Simulation summary

BaSrCrSnO6 [F-43m, #216] / HSEsol / maximum local spin moment: 2.224 μ_B